{"compound": "OH adsorbed on TiN(111), with a full layer of F in the places of the next N", "system": "coverage 1.08 per nm², intact", "method": "RPBE", "remark": "an idealized termination; at best metastable, as a reacted form is lower in r2SCAN+rVV10; a bond of the surface opens", "shortest bond from adsorbate O to surface Ti [Å]": 2.13}